DFT results

With DFT (r2SCAN), we obtain for YAgGa2Al (space group I-4m2, no. 119) an imaginary part of the interband dielectric function at 3 eV of 14 and an imaginary part of the interband dielectric function at 5 eV of 7.6.